Calculations on In₃PSb₂ (P3m1) with DFT (LDA) yield a density of states within about 0.2 eV of the Fermi level of 0.063 states/eV per atom.
With TM, we obtain for Au2Ge2BiSb (Pm) (+0.5% uniaxial strain along [001]) a density of states within about 0.2 eV of the Fermi level of 0.456 states/eV per atom.
Calculations on YPt₆B₂ (P6/mmm) with HSE12s yield a density of states within about 0.2 eV of the Fermi level of 0.226 states/eV per atom.
Calculations on WPt2Cu (Pmmm) with EV93 yield a density of states within about 0.2 eV of the Fermi level of 0.670 states/eV per atom and a mean Fermi velocity of 4.636 10⁵ m/s.
Calculations on ScHfN₂ (P4/mmm) with GAM yield a density of states within about 0.2 eV of the Fermi level of 0.227 states/eV per atom, a mean Fermi velocity of 8.800 10⁵ m/s, a Drude plasma energy (mean over directions) of 6.580 eV, a Drude plasma energy (in the basal plane) of 6.644 eV, a Drude plasma energy (along c) of 6.450 eV and a resistivity times mean free path, ρλ (mean over directions) of 10.88 10⁻¹⁶ Ω m².
With DFT (PBEsol), we obtain for Hf₂AgIn (P4/mmm) a density of states within about 0.2 eV of the Fermi level of 0.730 states/eV per atom, a mean Fermi velocity of 4.014 10⁵ m/s, a shear modulus (Hill average) of 49.56 GPa, a Young's modulus (Hill average) of 130.4 GPa, an elastic constant C11 of 164.9 GPa and an elastic constant C12 of 85.47 GPa.
Calculations on MoSi₂C₃ (P3m1) with DFT (r2SCAN) yield a density of states within about 0.2 eV of the Fermi level of 0.217 states/eV per atom, a Drude plasma energy (mean over directions) of 2.475 eV, a Drude plasma energy (in the basal plane) of 2.902 eV, a Drude plasma energy (along c) of 1.240 eV, a resistivity times mean free path, ρλ (mean over directions) of 29.81 10⁻¹⁶ Ω m² and a resistivity times mean free path, ρλ (in the basal plane) of 21.62 10⁻¹⁶ Ω m².
Calculations on Ta3Au (Cmmm) with DFT (LDA) yield a density of states within about 0.2 eV of the Fermi level of 0.768 states/eV per atom and a mean Fermi velocity of 4.157 10⁵ m/s.
Calculations on V4Mo3W (Fmmm) with DFT (PBEsol) yield a density of states within about 0.2 eV of the Fermi level of 0.886 states/eV per atom.
Calculations on WTa₂S₅Te (Cm) with r2SCAN+D3(BJ) yield a density of states within about 0.2 eV of the Fermi level of 0.293 states/eV per atom.
With DFT (r2SCAN), we obtain for NiCu2Sn2 (P-6m2) (+3.6% shear strain between [1-100] and [0001]) a density of states within about 0.2 eV of the Fermi level of 0.248 states/eV per atom, an energy relative to the unstrained cell of 3.129 meV/atom and a shear stress of 1.688 GPa.
Calculations on Ag₃Si₂ (R3̄m) (with the lattice vectors of Cu₃Si₂) with WC yield a density of states within about 0.2 eV of the Fermi level of 0.241 states/eV per atom.
With DFT (LDA), we obtain for Sc₂GeSe (R3̄m) a density of states within about 0.2 eV of the Fermi level of 0.252 states/eV per atom and a mean Fermi velocity of 5.037 10⁵ m/s.
With HISS, we obtain for LaRu₂BGe₂ (P4/mmm) (remark: doubtful: the average over energy may be far from the value at the Fermi level itself, and can even change the other way) a density of states within about 0.2 eV of the Fermi level of 0.296 states/eV per atom.
Calculations on ZrFe₂Si₂ (I4/mmm) with PBEsol+SOC yield a density of states within about 0.2 eV of the Fermi level of 0.766 states/eV per atom.
Calculations on Sc6Ga2C (Fm-3m) with DFT (LDA) (remark: doubtful: the average over energy may be far from the value at the Fermi level itself, and can even change the other way) yield a density of states within about 0.2 eV of the Fermi level of 0.729 states/eV per atom.
With DFT (LDA), we obtain for YZn₂Ga₂ (I4/mmm) a density of states within about 0.2 eV of the Fermi level of 0.220 states/eV per atom.
Calculations on YIrInGa₄ (P4/mmm) with hybrid DFT (HSE06) (remark: doubtful: differences from other cells or methods may come from unequal k-meshes, smearings or other settings) yield a density of states within about 0.2 eV of the Fermi level of 0.260 states/eV per atom.
With rev-vdW-DF2, we obtain for CoB (Pnma) ((001)-plane biaxial strain: +1.6%) a density of states within about 0.2 eV of the Fermi level of 0.258 states/eV per atom, an energy relative to the unstrained cell of 5.833 meV/atom and a mean in-plane stress, positive in tension of 7.475 GPa.
Calculations on VW3CN3 (Amm2) (on the lattice of NbW3CN3) with DFT (PBEsol) yield a density of states within about 0.2 eV of the Fermi level of 0.445 states/eV per atom.
With DFT (r2SCAN), we obtain for Cu₂SnTe₃ (Imm2) ((001)-plane biaxial strain: +0.8%) a density of states within about 0.2 eV of the Fermi level of 0.097 states/eV per atom, an energy relative to the unstrained cell of 0.724 meV/atom and a mean in-plane stress, positive in tension of 0.497 GPa.
With hybrid DFT (HSE06), we obtain for Co3InN (Pm-3m) a density of states within about 0.2 eV of the Fermi level of 0.130 states/eV per atom, a spin polarisation near the Fermi level of -16.08 % and a largest spin moment on one atom of 1.167 μB.
With DFT (r2SCAN), we obtain for Nb4B2SnSb (P-6m2) a density of states within about 0.2 eV of the Fermi level of 0.312 states/eV per atom.
With DFT (LDA), we obtain for Ba₂N₂H (C2/c) ((001)-plane biaxial strain: +2%) a density of states within about 0.2 eV of the Fermi level of 0.424 states/eV per atom.